Computed values

formula; case; theory; remark; oxygen-17 quadrupolar coupling C_Q [MHz]
low-density a-InGaZnO4 (ρ = 5.53 g/cm³); O atom (bonded to 1 In, 1 Ga and 1 Zn at 1.85 to 2.10 Å), no defects, quench #4; LAK on r2SCAN geometries; "such values missed their lab check; a learned potential made the glass"; 4.60